monoclinic Sr2CdUO6 in P21/c, monoclinic by DFT-r2SCAN → volume 15 Å³ per atom
PbThF6 in P-6m2 by DFT-PBE → volume 15 Å³ per atom